We ran DFT (PBEsol) on K₄ZnSb₂ (R-3m, rhombohedral) (+1% biaxial strain in the (10-10) plane) and found that its atomic volume is 42.2 Å³ per atom.